Computed values

hydroxylated monoclinic ZrO2(-111), with 4.5 bridging OH per nm², surface Zr atom (bonded to 6 O, and to O of the adsorbate; 1.6 Å below the adsorbate-free surface's top heavy atom; one of 2 alike) beside the adsorbed product of the step O-H* + MoO2Cl2 → O-MoO2Cl* + HCl, coverage 0.75 per nm²
functional: r2SCAN on r2SCAN+rVV10 geometries
remark: the product may have lower forms
Bader charge of Zr (ground state): 2.67 e
Bader charge of Zr (with the core hole, counting its charge): 2.72 e
range of the initial-state Zr 3d5/2 shifts over the like atoms (highest less lowest): 0.12 eV